Calculated properties

GaSc₃C (#221) by r²SCAN → scandium electric field gradient (V_zz) -11.1 ×10²¹ V/m², EFG asymmetry parameter η at the Sc site 0.00, size of the Sc NMR quadrupolar coupling C_Q 59.1 MHz, highest NQR transition frequency for Sc 12.7 MHz, gallium electric field gradient (V_zz) 0.00 ×10²¹ V/m², carbon electric field gradient (V_zz) 0.00 ×10²¹ V/m²
La₈O₈Te₃Se (#123) by r²SCAN → shear modulus G 25.2 GPa, Young's modulus (Y) 67.7 GPa, Poisson coefficient 0.34, mass per unit volume 6.41 g/cm^3, bulk modulus −V(∂P/∂V) 71.5 GPa, universal anisotropy 5.5
C₁₈H₁₅Br₂NO₂ (#7) by r2SCAN+rVV10 → energy separation ΔE to the next valence band 0.00 eV
YCu6In6 (Immm) by r²SCAN → ħω_p 5.19 eV, root-mean-square Fermi velocity 9.03 ×10⁵ m/s, resistivity–mean free path product (ρλ) 17.1 ×10⁻¹⁶ Ω m², min. plasma freq. 4.80 eV, maximum plasma energy ħω_p 5.82 eV, resistivity–mean free path product along the best axis 13.4 ×10⁻¹⁶ Ω m²
cubic ZrSrO₃ by r2SCAN shifted to the HSE06 gap → direct optical absorption onset E_onset at 10 μm⁻¹ 5.83 eV, absorption coefficient at 589 nm from direct transitions 0.00 per μm, ideal PCE at 0.5 μm absorber thickness (direct transitions only) 0.0 %
BiIn₁₂Mg₃ (#123) by r²SCAN → real part of the dielectric function at 633 nm -42, ε_2 at 633 nm 17
C₄H₆NO₅Rh (#14) by r2SCAN+rVV10 → n(N 2p) per atom summed over filled states 2.8, band center ε_2p − E_VBM of occupied N states -7.09 eV, n(H 1s) per atom summed over filled states 0.6, band center ε_1s − E_VBM of occupied H states -5.67 eV, n(Rh 4d) per atom summed over filled states 7.5, band center ε_4d − E_VBM of occupied Rh states -2.53 eV
InAu₃Ag₂ (#59) by r²SCAN → silver electric field gradient (V_zz) -3.60 ×10²¹ V/m², EFG asymmetry parameter η at the Ag site 0.58
Li₄MnFe₃B₄O₁₂ (#1) by r2SCAN+U shifted to the HSE06 gap → n at 589 nm along the indicatrix axis 16° from the crystallographic c axis 1.74, principal refractive index at 589 nm (29° from a) 1.78, RI at 589 nm (vibration direction 8° from b) 1.78
IrFe₃Hf₄ (#47) by r²SCAN → DOS at E_F with SOC 0.43 per eV per atom, cohesive energy E_c including the spin-orbit interaction 5.93 eV atom⁻¹
La₂NTe (#129) by r2SCAN+rVV10 → n(La 5d) per atom summed over filled states 1.7, centroid of the occupied La 5d PDOS (E_F = 0) -3.11 eV, n(La 4f) per atom summed over filled states 0.2, centroid of the occupied La 4f PDOS (E_F = 0) -2.90 eV, n(N 2p) per atom summed over filled states 3.8, centroid of the occupied N 2p PDOS (E_F = 0) -3.35 eV
C₁₃H₁₀O₄S₂ (#11) by r2SCAN+rVV10 → electron m* at 5° relative to the c axis 1.8 m0, electron effective mass at 5° from the normal to the bc plane 2.8 m0, electron effective mass along [010] 9.4 m0
BiMn₂Te (#187) by r²SCAN → bandgap calculated with spin–orbit coupling (SOC) 0.00 eV
Ni₃Sb (#221), Mössbauer signal from 121Sb nuclei by r²SCAN → Sb IS vs. InSb 3.09 mm/s, quadrupolar coupling constant at the Sb nucleus 0.00 mm/s
Ti2TaRh (P4/mmm) by r²SCAN → unscreened Drude plasma energy 4.69 eV, lowest principal unscreened plasma frequency 2.94 eV, lowest plasmon frequency 13.77 eV, Q_LSP (−ε′/ε″) at 633 nm 0.15, absorptance averaged over the solar spectrum in the opaque limit 38 %, daylight transmission at 10 nm thickness 24 %
Ir₂Ca₃Si₃ (#63) by r²SCAN → E_form -0.77 eV atom⁻¹